First-principles data

trigonal Li<sub>2</sub>SbOF<sub>5</sub> (P3<sub>1</sub>, #144), +1.6% biaxial strain parallel to (0001), zero out-of-plane strain / PBE / E<sub>strained</sub> − E<sub>unstrained</sub> 0.384 meV atom⁻¹ / mean in-plane normal stress in the tension-positive convention 1.135 GPa
trigonal Cd<sub>4</sub>S<sub>3</sub>Te (P3m1, #156), (0001)-plane biaxial strain: -3.6% / vdW-DF-C09 / E<sub>strained</sub> − E<sub>unstrained</sub> 19.17 meV atom⁻¹ / mean in-plane normal stress in the tension-positive convention -3.188 GPa
tetragonal WMoO<sub>6</sub> (P4/nmm, #129), (001)-plane biaxial strain: -1.5% / PET-OMat-S (machine-learned potential) / E<sub>strained</sub> − E<sub>unstrained</sub> 8.227 meV atom⁻¹ / mean in-plane normal stress in the tension-positive convention -6.029 GPa
trigonal WMoN<sub>2</sub> (P3m1, #156), (0001)-plane biaxial strain: -0.75% / LDA (remark: doubtful) / E<sub>strained</sub> − E<sub>unstrained</sub> 2.317 meV atom⁻¹
monoclinic SnSi<sub>7</sub>C<sub>8</sub> (Cm, #8), (001)-plane biaxial strain: -1% / MACE-MPA-0+D3(BJ) (machine-learned potential) / E<sub>strained</sub> − E<sub>unstrained</sub> 3.563 meV atom⁻¹ / mean in-plane normal stress in the tension-positive convention -5.267 GPa
β-gallium nitride, (001)-plane biaxial strain: +2.4% / GFN1-xTB (tight binding) / E<sub>strained</sub> − E<sub>unstrained</sub> 6.716 meV atom⁻¹ / mean in-plane normal stress in the tension-positive convention 3.420 GPa
2H-tungsten diselenide, (0001)-plane biaxial strain: -2% / rVV10 / E<sub>strained</sub> − E<sub>unstrained</sub> 11.70 meV atom⁻¹ / mean in-plane normal stress in the tension-positive convention -4.474 GPa
trigonal mercury telluride (P3<sub>2</sub>21, #154), (0001)-plane biaxial strain: +1.5% / PBEsol / E<sub>strained</sub> − E<sub>unstrained</sub> 1.629 meV atom⁻¹ / mean in-plane normal stress in the tension-positive convention 0.569 GPa
B2 ZrCu, (001)-plane biaxial strain: -0.75% / EAM (force field) / E<sub>strained</sub> − E<sub>unstrained</sub> 0.546 meV atom⁻¹ / mean in-plane normal stress in the tension-positive convention -0.626 GPa
HfZr2NbO8 (Pmm2), -3% uniaxial strain along [100] / PET-MAD-S 1.6 (machine-learned potential) / E<sub>strained</sub> − E<sub>unstrained</sub> 8.882 meV atom⁻¹ / σ (uniaxial, tension positive) -8.607 GPa
gallium telluride, nanosheet, +4% in-plane uniaxial strain perpendicular to the shortest lattice vector / MACE-MPA-0+D3(BJ) (machine-learned potential) / E<sub>strained</sub> − E<sub>unstrained</sub> 6.258 meV atom⁻¹ / uniaxial stress (tension positive) 1.239 N/m
SnHgSeTe (Pmm2), +3% uniaxial strain along [010] / PET-OMat-S (machine-learned potential) / E<sub>strained</sub> − E<sub>unstrained</sub> 5.184 meV atom⁻¹ / σ (uniaxial, tension positive) 1.804 GPa
orthorhombic lithium metagermanate (Cmc2<sub>1</sub>, #36), (001)-plane biaxial strain: -2.4% / PET-MAD-S 1.6 (machine-learned potential) / E<sub>strained</sub> − E<sub>unstrained</sub> 6.140 meV atom⁻¹ / mean in-plane normal stress in the tension-positive convention -4.069 GPa
orthorhombic Cd2Hg2SSeTe2 (Pmm2), +0.5% (001) biaxial strain / Stillinger-Weber (force field) / E<sub>strained</sub> − E<sub>unstrained</sub> 0.287 meV atom⁻¹ / mean in-plane normal stress in the tension-positive convention 0.303 GPa
orthorhombic tantalum pentoxide (Pmm2, #25), +2% biaxial strain parallel to (001), zero out-of-plane strain / PET-MAD-S 1.6 (machine-learned potential) / E<sub>strained</sub> − E<sub>unstrained</sub> 13.40 meV atom⁻¹ / mean in-plane normal stress in the tension-positive convention 8.713 GPa
magnesium oxide, uniaxially strained by -2.4% along [111], zero transverse strain / LDA / E<sub>strained</sub> − E<sub>unstrained</sub> 6.643 meV atom⁻¹ / σ (uniaxial, tension positive) -9.443 GPa
orthorhombic B<sub>5</sub>N<sub>2</sub>P<sub>3</sub> (Imm2, #44), +3% biaxial strain parallel to (010), zero out-of-plane strain / PET-OMAD-S (machine-learned potential) / E<sub>strained</sub> − E<sub>unstrained</sub> 26.84 meV atom⁻¹ / mean in-plane normal stress in the tension-positive convention 14.64 GPa
tetragonal FePt<sub>2</sub>Ni<sub>5</sub> (P4/mmm, #123), (001)-plane biaxial strain: -0.75% / PET-OMat-S (machine-learned potential) / E<sub>strained</sub> − E<sub>unstrained</sub> 1.034 meV atom⁻¹ / mean in-plane normal stress in the tension-positive convention -1.819 GPa
rhombohedral LaLuAl<sub>2</sub>O<sub>6</sub> (R3, #146), (0001)-plane biaxial strain: -0.5% / CHGNet 0.3.0 (machine-learned potential) / E<sub>strained</sub> − E<sub>unstrained</sub> 0.639 meV atom⁻¹ / mean in-plane normal stress in the tension-positive convention -1.912 GPa
lacunar spinel V<sub>4</sub>AlS<sub>8</sub> (F-43m, #216), +3.38% [001]/[110] shear strain / MACE-MPA-0 (machine-learned potential) / E<sub>strained</sub> − E<sub>unstrained</sub> 2.975 meV atom⁻¹ / shear stress component 1.609 GPa
PtSSe, nanosheet, under an in-plane biaxial strain of +2% / MS2 / E<sub>strained</sub> − E<sub>unstrained</sub> 9.200 meV atom⁻¹ / average in-plane stress (tensile positive) 2.032 N/m
monoclinic Ti<sub>5</sub>CN<sub>4</sub> (C2/m, #12), +2.25% [001]/[010] shear strain / GFN1-xTB (tight binding) / E<sub>strained</sub> − E<sub>unstrained</sub> 1.576 meV atom⁻¹ / shear stress component 2.394 GPa
kesterite-type CZTS, ε_[001] = +1.5%, uniaxial / PET-OMat-S (machine-learned potential) / E<sub>strained</sub> − E<sub>unstrained</sub> 0.679 meV atom⁻¹ / σ (uniaxial, tension positive) 0.729 GPa
rhombohedral PbSi<sub>5</sub>N<sub>8</sub> (R-3m, #166), (0001)-plane biaxial strain: +0.75% / PBE / E<sub>strained</sub> − E<sub>unstrained</sub> 1.736 meV atom⁻¹ / mean in-plane normal stress in the tension-positive convention 4.381 GPa
Nb3Au (Pm-3n), +3% uniaxial strain along [110] / PET-OMAD-S (machine-learned potential) / E<sub>strained</sub> − E<sub>unstrained</sub> 5.856 meV atom⁻¹ / σ (uniaxial, tension positive) 3.685 GPa
orthorhombic Al<sub>2</sub>SnO<sub>5</sub> (Cmcm, #63), +1.6% biaxial strain parallel to (001), zero out-of-plane strain / rigid-ion Morse (force field) / E<sub>strained</sub> − E<sub>unstrained</sub> 7.856 meV atom⁻¹ / mean in-plane normal stress in the tension-positive convention 7.029 GPa
In<sub>3</sub>GaTe<sub>2</sub>Se<sub>2</sub>, nanosheet, -2% in-plane uniaxial strain perpendicular to the shortest lattice vector / PET-OMAD-S (machine-learned potential) / E<sub>strained</sub> − E<sub>unstrained</sub> 1.889 meV atom⁻¹ / uniaxial stress (tension positive) -0.840 N/m
rhombohedral Sn<sub>2</sub>Si<sub>3</sub>Ge<sub>5</sub> (R3m, #160), ε_[0001] = -1.5%, uniaxial / GFN1-xTB (tight binding) / E<sub>strained</sub> − E<sub>unstrained</sub> 1.828 meV atom⁻¹ / σ (uniaxial, tension positive) -1.563 GPa
InGaAsSb (Pmm2), +1.5% biaxial strain in the (010) plane, other dimensions held / PET-OMat-S (machine-learned potential) / E<sub>strained</sub> − E<sub>unstrained</sub> 4.336 meV atom⁻¹ / mean in-plane normal stress in the tension-positive convention 1.514 GPa
tetragonal InSc<sub>2</sub>AlN<sub>4</sub> (P-4m2, #115), (001)-plane biaxial strain: +1.5% / PET-MAD-S 1.6+D3(BJ) (machine-learned potential) / E<sub>strained</sub> − E<sub>unstrained</sub> 2.212 meV atom⁻¹ / mean in-plane normal stress in the tension-positive convention 1.456 GPa
orthorhombic W<sub>2</sub>MoSi<sub>6</sub> (C222, #21), ε_[001] = -0.5%, uniaxial / PBE / E<sub>strained</sub> − E<sub>unstrained</sub> 0.380 meV atom⁻¹ / σ (uniaxial, tension positive) -1.721 GPa
BaSrZr2O6 (P4/mmm), +1.8% shear strain between [100] and [001] / rigid-ion Morse (force field) / E<sub>strained</sub> − E<sub>unstrained</sub> 1.119 meV atom⁻¹ / shear stress component 1.367 GPa